DFT results

HSE gives copper-site zinc (Zn_Cu) in Al5CuHf (P4/mmm, no. 123) (1 out of 4) a ΔE_sub of 1.13 eV.
GGA-PBEsol predicts that platinum-site germanium (Ge_Pt) in In2Pt3 (P6_3/mmc, no. 194) (1 out of 24) has a ΔE_sub of 1.09 eV.
DFT-LDA gives sulfur-site phosphorus (P_S) in tolovkite (IrSbS) (P2_13, no. 198) (1 out of 8) (remark: doubtful: it includes the strain energy of another functional's geometry) a ΔE_sub of 0.88 eV.
SCAN predicts that chromium-site sodium (Na_Cr) in C15 Cr2Nb (Fd-3m, no. 227) (1 out of 16) (remark: doubtful: it includes the strain energy of another functional's geometry) has a ΔE_sub of 4.38 eV.
GGA-PBEsol predicts that Fe substituting for Pt (5-fold site) in CaPt2GaSi (Cmme) (1 in 12) has a ΔE_sub of 2.25 eV.
HSE gives zirconium-site niobium (Nb_Zr) in Pt3RuZr2Si4 (P-4m2, no. 115) (1 out of 8) a ΔE_sub of 1.51 eV.
r²SCAN predicts that nitrogen-site hydrogen (H_N) in rock-salt ZrN (Fm-3m, no. 225) (1 out of 16) has a ΔE_sub of 2.96 eV.
DFT-LDA gives selenium-site phosphorus (P_Se) (site 2 of 5) in Zn7Se5Te2 (R3m, no. 160) (1 out of 15) (remark: doubtful: it includes the strain energy of another functional's geometry) a ΔE_sub of 1.46 eV.
PET-MAD-S 1.6 (machine-learned potential) predicts that germanium-site silicon (Si_Ge) in TaZr5Ge4 (P4/m, no. 83) (1 out of 12) has a ΔE_sub of -0.16 eV.
r²SCAN gives copper-site selenium (Se_Cu) in stannite SnZnCu2S4 (1 out of 10) a ΔE_sub of 2.61 eV.
HSE gives silicon-site aluminum (Al_Si) in PdTiSi (Pnma, no. 62) (1 out of 8) (remark: doubtful: it includes the strain energy of another functional's geometry) a ΔE_sub of 1.04 eV.
r²SCAN gives uranium-site zirconium (Zr_U) in InCo2U2 (P4/mbm, no. 127) (1 out of 12) a ΔE_sub of -1.24 eV.
HSE predicts that lithium-site boron (B_Li) in ferroelectric TaLiO3 (1 out of 8) (remark: doubtful: it includes the strain energy of another functional's geometry) has a ΔE_sub of 4.92 eV.
PET-OMAD-S (machine-learned potential) gives gallium-site antimony (Sb_Ga) in rock-salt GaTe (1 out of 16) a ΔE_sub of 0.44 eV.
GAM gives zirconium-site niobium (Nb_Zr) in InTi2ZrB (P2/m, no. 10) (1 out of 6) a ΔE_sub of 0.23 eV.
r²SCAN+rVV10 predicts that magnesium-site silver (Ag_Mg) (next to 1 Bi, 1 In and 10 Mg) in BiInMg14 (P-6m2, no. 187) (1 out of 42) has a ΔE_sub of -0.15 eV.